Calculations on the selenium dioxide(001) surface [P212121, no. 19] (outermost layer O, subsurface Se, from the bulk band edges) with DFT-HSE06 yield an electron affinity of 4.48 eV.
With DFT-HSE06, we obtain for the (1-12) surface of C2H5CdN3O5S [P-1] (ending in O over HO, from the bulk band edges) an electron affinity of 1.63 eV.
Calculations on the MgSn2F6(011) surface [P21/c, no. 14] (outermost layer Sn, subsurface F, from the bulk band edges) with DFT-HSE06 yield an electron affinity of 2.29 eV.
With DFT-r2SCAN, we obtain for the Li2U3O7(PO4)2(001) surface [I41/amd, no. 141] (outermost layer UO2, subsurface 2 O, from the bulk band edges) an electron affinity of 4.28 eV.
Calculations on the BaSr3Zr4O12(010) surface [Pm, no. 6] (outermost layer O, subsurface O and 2 Zr, from the bulk band edges) with DFT-r2SCAN yield an electron affinity of 1.71 eV.
Calculations on the B1 cesium fluoride(110) surface (outermost layer a half layer of CsF, subsurface CsF, from the bulk band edges) with DFT-HSE06 yield an electron affinity of -0.49 eV.
Calculations on the Ge(SO3)2(010) surface [P21/c, no. 14] (outermost layer O, subsurface O, S, O and Ge, from the bulk band edges) with DFT-HSE06 yield an electron affinity of 5.69 eV.
Calculations on the InGaN2(010) surface [Pmc21, no. 26] (outermost layer N, subsurface Ga, from the bulk band edges) with DFT-r2SCAN yield an electron affinity of 5.20 eV.
Calculations on the Cu3Ta7O19(0001) surface [P63/m, no. 176] (outermost layer a half layer of O, subsurface O, from the bulk band edges) with DFT-HSE06 yield an electron affinity of 6.19 eV.
With DFT-HSE06, we obtain for the NaTbP2S6(-112) surface [P-1, no. 2] (outermost layer a half layer of S, subsurface a half layer of S and S, from the bulk band edges) (remark: 4f levels left out) an electron affinity of 3.23 eV.
Calculations on the (101) surface of MgVO3 [Cmcm] (ending in MgVO3 over MgVO3, from the bulk band edges) with r2SCAN+U yield an electron affinity of 2.54 eV.
Calculations on the (001) surface of In2GeTe [I-42d] (ending in half a plane of In over GeTe, from the bulk band edges) with r2SCAN+rVV10 yield an electron affinity of 4.35 eV.